1. C-type scandia, niobium incorporated on the scandium sublattice (Nb_Sc), lattice site of multiplicity 8 and Wyckoff letter a, bonded to 6 O, bond lengths averaging 2.12 Å: DD-RSH-CAM distance from the Nb atom to its nearest neighbour, O (charge +2) 1.98 Å, displacement of the Nb atom from the lattice site (charge +2) 0.00 Å, distance from the Nb atom to its nearest neighbour, O (charge +1) 2.06 Å, displacement of the Nb atom from the lattice site (charge +1) 0.00 Å, distance from the Nb atom to its nearest neighbour, O (charge 0) 2.13 Å, displacement of the Nb atom from the lattice site (charge 0) 0.00 Å